Computed values

LaAgSbF [P4/nmm]
functional: PET-MAD-S 1.6 (machine-learned potential)
shear modulus (Hill average): 28.32 GPa
Young's modulus (Hill average): 75.37 GPa
elastic constant C11: 128.2 GPa
elastic constant C12: 59.50 GPa
elastic constant C13: 63.94 GPa
elastic constant C33: 71.74 GPa

Ag₃Ni [#194]
functional: SevenNet-l3i5 (machine-learned potential)
shear modulus (Hill average): 40.36 GPa
Young's modulus (Hill average): 109.2 GPa
elastic constant C11: 180.0 GPa
elastic constant C12: 105.5 GPa
elastic constant C13: 82.74 GPa
elastic constant C33: 212.3 GPa